{"formula": "orthorhombic LuThPd2", "sg": "Amm2", "xc": "PBEsol, Reuss's bound at 300 K", "Reuss-averaged bulk modulus at 300 K (PBEsol) [GPa]": 102}
{"formula": "BaBe2(BO3)2", "sg": "C2/m", "xc": "r2SCAN", "decomposition energy ΔEd (compound minus competing phases) [meV/atom]": 11}
{"formula": "hexagonal CsNbBr3", "sg": "P6_3/mmc", "xc": "PBE", "mass per unit volume [g cm⁻³]": 4.59, "decomposition energy ΔEd (compound minus competing phases) [meV/atom]": 151, "cohesive energy [eV atom⁻¹]": 3.49}
{"formula": "tetragonal MnV2O4", "sg": "I4_1/a", "case": "gap: own, wavelength: 589, thickness: 500", "xc": "r²SCAN+U with independent particles and r²SCAN+U's gap", "spread of the absorption onset energy E_onset between polarisations [eV]": 0.04, "linear absorption coefficient at a wavelength of 589 nm [per μm]": 15.85, "theoretical maximum solar cell efficiency for a film 500 nm thick [%]": 30.5, "high-frequency dielectric constant ε∞ in the independent-particle approximation": 5.56}
{"formula": "BaCu2S2", "sg": "C2/m", "expt.": "BaCu2S2 (α, Pnma): band gap 2.3 eV", "xc": "r2SCAN", "calculated lowest direct bandgap [eV]": 1.02}
{"formula": "orthorhombic TiIrAl", "sg": "Pnma", "xc": "PBE", "enthalpy of formation [eV atom⁻¹]": -0.80}
{"formula": "tetragonal Be2ThF8", "sg": "I-4", "xc": "PBE0", "enthalpy of formation [eV atom⁻¹]": -3.78}
{"formula": "tetragonal Rb2MgCrF6", "sg": "P4/mmm", "xc": "r²SCAN+U", "calculated lowest direct bandgap [eV]": 1.85}